Computed values

| compound | space group | method | energy of formation [eV/atom] |
|---|---|---|---|
| tetragonal Pd₄Cu₅ | I4/mmm | DFT (r2SCAN) | -0.08 |